Simulation summary

Crystal; Symmetry; Case; Method; Remark; Result
gas-phase oxidative addition Rh(EtCp) + SiH2Cl2 → Rh(SiH2Cl)(EtCp)Cl; -; -; collision theory for hard spheres 5 Å across; "not checked against measurements; no saddle was found, and the real rate may be far lower; needs a change of spin, so may be far slower; may be far slower at low pressure"; "log10 k (upper bound, k in cm³ molecule⁻¹ s⁻¹, triplet path, high-pressure limit, 100 °C) -9.6; log10 k (upper bound, k in cm³ molecule⁻¹ s⁻¹, triplet path, high-pressure limit, 200 °C) -9.5; log10 k (upper bound, k in cm³ molecule⁻¹ s⁻¹, triplet path, high-pressure limit, 300 °C) -9.5; log10 k (upper bound, k in cm³ molecule⁻¹ s⁻¹, triplet path, high-pressure limit, 400 °C) -9.4"
HfCp(NMe2)3 adsorbed on amorphous SiO2 with 4.1 F per nm²; -; non-dissociative adsorption, θ = 0.69 nm⁻²; r²SCAN+rVV10; "not checked against measurements; one small patch, and a learned potential made the glass; the surface is metastable, as it has a lower form"; adsorption energy, negative when adsorption is favourable -1.14 eV
sublimation Cu2(iPr-guan)2(s) → Cu2(iPr-guan)2(g); -; molecules packed in space group C2221, Z(primitive) = 2; r²SCAN-D4//rev-vdW-DF2; the same calculation in rev-vdW-DF2 missed its lab check on differences between like compounds; "sublimation energy excluding zero-point and thermal contributions 119.3 kJ/mol; molar sublimation enthalpy Δ_subH_m(298 K) 115.7 kJ/mol; ΔE_disp (D4 part of the static sublimation energy) 86.9 kJ/mol"
polar orthorhombic (Pca21) HfO2 with Al on 12.5% of the cation sites, Ce on 6.25% of the cation sites and compensating vacancies on 3.12% of the O sites; -; stress-free, one quasi-random Hf26Al4Ce2O62 cell, uniform polarization reversal with the polar and spacer layers swapping roles; DFT-LDA; "the same calculation in r2SCAN+rVV10 missed its lab check; real films switch at far lower fields"; "forward intrinsic coercive field (maximum-slope estimate from the switching path) 9.0 MV/cm; homogeneous-switching coercive field from the path's steepest slope, backward 4.3 MV/cm"
Co₃ZrB₂; #166; r²SCAN geometry; r²SCAN + Boltzmann transport with a constant mean free path; "this method missed its lab check; the bands' parts of the mean Hall coefficient nearly cancel, so unequal scattering could change even its sign; so anisotropic that a polycrystal's value can lie far from the mean"; "apparent carrier conc. n_Hall at 295 K (from magnitude of avg. RH) 4.82 ×10²² cm⁻³; Hall mobility per nanometre of carrier mean free path (T = 295 K) 0.749 cm²/(V s)"
gallium(III) nitride; #186; vacant nitrogen site at a threading dislocation of mixed edge and screw character (Burgers vector a+c), slip vector 1/3⟨11-23⟩, slip plane (1-100), line sense [0001], minimum-energy core found, single defect in a cell 10.4 Å long along the line; r²SCAN; "this method missed its lab check in Si; may not be converged with the cell's size"; binding energy to the dislocation in charge state +1 (positive = attractive) 2.80 eV
transition state 2 of the Ge(SiH₃)(OH)₂-SiH₃ + HF₂⁻ reaction in aqueous solution (Ge–Si scission, cluster model of SiGe); -; "3 further explicit waters, etchant at 1 mol/L, associative path; at this point: Ge-Si breaks"; ωB97M-V/SMD//B3LYP-D4; -; "Wiberg bond index of the Ge–Si bond to the leaving group 0.12; IAO atomic charge at the Ge centre 1.32 e; leaving Si atom charge (IAO) -0.28 e"
AlN(0001), with NH2 on three in four of the top Al atoms and NH3 on the rest, carrying the product of N-H* + Ru(EtCp)2 → N-Ru(EtCp)* + EtCpH; -; reaction Ru(EtCp)* + H2 → RuH* + EtCpH, 1.00 nm² periodic slab model; r²SCAN+rVV10; "the polar slab has an unscreened field; the precursor's own reaction is doubtful; the reference surface relaxed to a lower form"; "dTS(H–C) of the bond formed in the reaction 1.92 Å; dTS(Ru–H) of the bond formed in the reaction 1.59 Å; H-H separation in the transition state, bond broken in the reaction 1.99 Å; smallest of the 5 scissile ruthenium–carbon bond distances at the transition state 2.08 Å; longest of the 5 scissile Ru–C bond lengths in the TS geometry 3.03 Å; lower bound on the imaginary frequency of the transition state 282 cm-1"
the reaction SiBr2Cl* → SiBr2* + Cl* on Si-terminated Mo5Si3(110); -; -; rev-vdW-DF2; "this method missed its lab check; further bonds break past the saddle"; reaction barrier measured from the adsorbed reactant 0.20 eV
Pt₂YSi₂; #129; r²SCAN geometry; r²SCAN + Boltzmann transport with a constant mean free path; this method missed its lab check; "apparent carrier conc. n_Hall at 295 K (from magnitude of avg. RH) 6.40 ×10²² cm⁻³; Hall mobility per nanometre of carrier mean free path (T = 295 K) 0.800 cm²/(V s)"
GaBaGe; #194; r²SCAN geometry; r²SCAN + Boltzmann transport with a constant mean free path; not checked against measurements; "three-axis average of the transverse orbital MR at a field-mean free path product of 100 T nm 0.94 %; three-axis average of the transverse orbital MR at a field-mean free path product of 1000 T nm 38 %; longitudinal Lorentz-force magnetoresistance Δρ/ρ0 (three-axis mean, B × mean free path = 100 T nm) 0.15 %; longitudinal Lorentz-force magnetoresistance Δρ/ρ0 (three-axis mean, B × mean free path = 1000 T nm) 6.6 %"
titanium disilicide; #70; lanthanum replacing titanium (La(Ti)), Δμi ≤ 0 and vacancy E_f ≥ 0 as the only bounds on the rich limits, no limits from other compounds; optB86b-vdW on r²SCAN geometries; not checked against measurements; "heat of solution of bulk lanthanum at the Ti-rich limit 4.26 eV; heat of solution of bulk lanthanum at the Si-rich limit 2.61 eV"
zinc-blende AlAs; F-43m; interstitial H, charge +1, no free-carrier scattering, 1e20 defects/cm³; r²SCAN + T-matrix and Boltzmann transport; "this method missed its lab check on dopants that give free carriers; the defect's scattering is probably a little low; rough, as an atom is too loosely held to be harmonic"; "LTC at 300 K with a 20 nm boundary MFP 7.23 W/m·K; LTC at 300 K with a 100 nm boundary MFP 15.2 W/m·K; LTC at 300 K with a 1000 nm boundary MFP 25.0 W/m·K"
amorphous In-Ga-Zn-O (In:Ga:Zn = 2:1:1); -; "O atom (bonded to 3 Ga; 3.17 Å from the defect) at an O vacancy holding one H (charge -1; as H on metal; the missing O was bonded to 2 Ga and 1 Zn; nearest metals Ga at 1.7 Å, Ga at 1.9 Å, Zn at 2.4 Å, Ga at 2.6 Å and Ga at 3.7 Å)"; r²SCAN; "not checked against measurements; a learned potential made the glass; the structure isn't a minimum in HSE06; metals trap two of the electrons, and in HSE06 such forms are almost never as stable as charge +1; without the cell's charged background, about 0.2 eV higher per unit of positive charge; with the core hole its sign may differ"; "initial-state ΔBE(O 1s) vs. the O mean in the defect-free film 0.35 eV; initial-state oxygen 1s core-electron binding energy minus that of the same atom without the defect -0.09 eV"
glassy InGaZnO₄; -; "O atom (bonded to 2 In and 1 Zn; to 2 In, 1 Ga and 1 Zn without the defect; 3.02 Å from the defect) at an O vacancy (charge +2; the missing O was bonded to 2 In and 1 Ga; nearest metals Ga at 2.4 Å, In at 2.5 Å, In at 2.5 Å, Ga at 3.0 Å and Zn at 3.1 Å)"; r²SCAN; "not checked against measurements; a learned potential made the glass; without the cell's charged background, about 0.2 eV higher per unit of positive charge; with the core hole its sign may differ"; "initial-state ΔBE(O 1s) vs. the O mean in the defect-free film 0.01 eV; initial-state oxygen 1s core-electron binding energy minus that of the same atom without the defect 0.06 eV"
diniobium nitride; #162; hydrogen in an interstitial position (Hᵢ), alternative low-energy configuration, H coordinated to 6 Nb and 2 N, 2.17 Å from the closest Nb site of the defect-free lattice; r²SCAN+rVV10 on rescaled r²SCAN geometries; not checked against measurements; ΔE without ZPE vs. the lowest-energy r2SCAN site (H next to 6 Nb and 2 N) 0.03 eV